YHf2F11 (Ibam) | r²SCAN | nearest neighbours (Hf–F) 2.03 Å | nearest neighbours (Y–F) 2.27 Å